First-principles data

orthorhombic In2AlAs2Bi [Imm2]; r2SCAN meta-GGA (remark: metallic, and in good metals electrons carry most of the heat; the lattice part leaves out scattering by electrons, so may be too high); wavenumber of the lowest-lying optical phonon at the Brillouin zone centre (negative if imaginary): 36.35 cm⁻¹; average κ_L at 300 K: 9.759 W/(m·K); average κ_L at 300 K (isotopically pure): 9.767 W/(m·K)
Na2CuAs [Cmcm], -2% uniaxial strain along [001]; HSE06 hybrid DFT; wavenumber of the lowest-lying optical phonon at the Brillouin zone centre (negative if imaginary): 90.48 cm⁻¹
orthorhombic HfNbRuCu [Pmmm]; MACE-MPA-0 (machine-learned potential); wavenumber of the lowest-lying optical phonon at the Brillouin zone centre (negative if imaginary): -51.63 cm⁻¹
Cd4HgTe5 [I-4]; Stillinger-Weber (force field); wavenumber of the lowest-lying optical phonon at the Brillouin zone centre (negative if imaginary): 63.84 cm⁻¹
LiCa2AgBr6 [R3]; r²SCAN+D4; wavenumber of the lowest-lying optical phonon at the Brillouin zone centre (negative if imaginary): 45.71 cm⁻¹; ε_∞ (isotropic average): 3.349; n_∞ (orientational average): 1.830; birefringence Δn (n_e − n_o): -0.001
trigonal Y3PS2 [P-3m1]; PET-OMat-S (machine-learned potential); wavenumber of the lowest-lying optical phonon at the Brillouin zone centre (negative if imaginary): 107.0 cm⁻¹
ferruccite (NaBF4) [Cmcm]; r2SCAN meta-GGA; wavenumber of the lowest-lying optical phonon at the Brillouin zone centre (negative if imaginary): 41.00 cm⁻¹
GaAl3P2As2 [R3m], on the lattice of GaAl3P2Sb2; SevenNet-0 (machine-learned potential); wavenumber of the lowest-lying optical phonon at the Brillouin zone centre (negative if imaginary): 63.62 cm⁻¹
orthorhombic Mo2PdSi3 [Amm2], lattice fixed to that of Mo2GeSi3; GGA-PBEsol; wavenumber of the lowest-lying optical phonon at the Brillouin zone centre (negative if imaginary): 40.15 cm⁻¹
cubic RaSrMgMoO6 [F-43m], lattice fixed to that of BaSrMgMoO6; r²SCAN+D3(BJ); wavenumber of the lowest-lying optical phonon at the Brillouin zone centre (negative if imaginary): 55.62 cm⁻¹; ε_∞ (isotropic average): 4.521; n_∞ (orientational average): 2.126; birefringence Δn (n_e − n_o): 0.000
rhombohedral ordered In0.25Al0.75P0.25Sb0.75 [R3m], uniaxial [11-20] strain of -3%; optPBE-vdW; wavenumber of the lowest-lying optical phonon at the Brillouin zone centre (negative if imaginary): 37.75 cm⁻¹
trigonal ordered LiBa0.5Sr0.5Sb [P-3m1], lattice fixed to that of Li2BaCaSb2; GGA-PBEsol; wavenumber of the lowest-lying optical phonon at the Brillouin zone centre (negative if imaginary): 68.53 cm⁻¹
tetragonal SiS2; r2SCAN meta-GGA; wavenumber of the lowest-lying optical phonon at the Brillouin zone centre (negative if imaginary): 125.1 cm⁻¹; average κ_L at 300 K: 14.98 W/(m·K); in-plane (⊥ c) lattice thermal conductivity at 300 K: 13.54 W/(m·K); c-axis κ_lat at 300 K: 17.87 W/(m·K); average κ_L at 300 K (isotopically pure): 15.26 W/(m·K)
Ba2GeSe4 [Ama2]; SevenNet-0 (machine-learned potential); wavenumber of the lowest-lying optical phonon at the Brillouin zone centre (negative if imaginary): 25.23 cm⁻¹
trigonal MgPd3Co2 [P-3m1]; HSE06 hybrid DFT; wavenumber of the lowest-lying optical phonon at the Brillouin zone centre (negative if imaginary): 109.1 cm⁻¹
tetragonal Sc3Li2Zn [P4/mmm]; MACE-MPA-0 (machine-learned potential); wavenumber of the lowest-lying optical phonon at the Brillouin zone centre (negative if imaginary): 86.24 cm⁻¹
tetragonal Zr2As [I4/mmm], under 4 GPa pressure; GGA-PBEsol; wavenumber of the lowest-lying optical phonon at the Brillouin zone centre (negative if imaginary): 100.3 cm⁻¹
orthorhombic TlNbO4 [Pnc2]; r²SCAN+D3(BJ)-ATM; wavenumber of the lowest-lying optical phonon at the Brillouin zone centre (negative if imaginary): 89.00 cm⁻¹; ε_∞ (isotropic average): 5.756; n_∞ (orientational average): 2.399
tetragonal CaRuO4 [I41/a], -0.5% (001) biaxial strain; HSE06 hybrid DFT; wavenumber of the lowest-lying optical phonon at the Brillouin zone centre (negative if imaginary): 85.78 cm⁻¹
BaCaSnBi [Pmmm]; PET-OMAD-S (machine-learned potential); wavenumber of the lowest-lying optical phonon at the Brillouin zone centre (negative if imaginary): 51.75 cm⁻¹
orthorhombic ordered BaGe1.5Sn0.5 [Pmm2]; PET-OMat-S (machine-learned potential); wavenumber of the lowest-lying optical phonon at the Brillouin zone centre (negative if imaginary): 27.94 cm⁻¹
Sc2FeRuIn2 [Amm2], +1.2% uniaxial strain along [100]; GGA-PBEsol; wavenumber of the lowest-lying optical phonon at the Brillouin zone centre (negative if imaginary): 108.7 cm⁻¹
cubic MgZr3P [Pm-3m]; DFT-LDA; wavenumber of the lowest-lying optical phonon at the Brillouin zone centre (negative if imaginary): 52.76 cm⁻¹
hexagonal CsAgS [P-6m2]; r2SCAN meta-GGA; wavenumber of the lowest-lying optical phonon at the Brillouin zone centre (negative if imaginary): 66.40 cm⁻¹
tetragonal ordered In0.25Ga0.75As [I-42m], under 3 GPa pressure; CHGNet 0.3.0 (machine-learned potential); wavenumber of the lowest-lying optical phonon at the Brillouin zone centre (negative if imaginary): 37.98 cm⁻¹
rhombohedral GdOF; MACE-MPA-0+D3(BJ) (machine-learned potential); wavenumber of the lowest-lying optical phonon at the Brillouin zone centre (negative if imaginary): 97.94 cm⁻¹
tetragonal MgHf2Au3 [P4/mmm], under 5 GPa pressure; r2SCAN meta-GGA; wavenumber of the lowest-lying optical phonon at the Brillouin zone centre (negative if imaginary): 56.65 cm⁻¹
monoclinic Cu2Te2S [C2/m], biaxially strained by +3% in the (001) plane, cell otherwise fixed; GGA-PBEsol; wavenumber of the lowest-lying optical phonon at the Brillouin zone centre (negative if imaginary): 39.85 cm⁻¹
high-temperature tetragonal NbPO5, -0.8% (100) biaxial strain; HSE06 hybrid DFT; wavenumber of the lowest-lying optical phonon at the Brillouin zone centre (negative if imaginary): 24.74 cm⁻¹
AlZn3 [R-3m]; r2SCAN meta-GGA (remark: doubtful: the cells may differ in a second way, such as a distortion that only some of them made, so their differences needn't come from the stated change); wavenumber of the lowest-lying optical phonon at the Brillouin zone centre (negative if imaginary): 110.4 cm⁻¹
Na2YCuI5Br [P1]; HSE06 hybrid DFT; wavenumber of the lowest-lying optical phonon at the Brillouin zone centre (negative if imaginary): 28.65 cm⁻¹
orthorhombic GaAlBP3 [Imm2]; HSE06 hybrid DFT; wavenumber of the lowest-lying optical phonon at the Brillouin zone centre (negative if imaginary): 116.6 cm⁻¹